| crystal | system | functional | remark | energy above the wurtzite phase [meV per formula unit] |
|---|---|---|---|---|
| rock-salt Al0.67Sc0.33N doped with 16.7 at.% B (cation basis) | zero pressure, one Al24Sc16B8N48 SQS | HSE06 on r²SCAN+rVV10 geometries | the same calculation in r2SCAN+rVV10 missed its lab check | 128.8 |